First-principles data

When W_i in triclinic ordered Hf0.5Zr0.5O2 in P-1, no. 2 (an ordered alloy) is calculated with DFT-r2SCAN (remark: this charge state isn't settled), the Bader charge on W for defect charge state q = +4 is 2.40 e.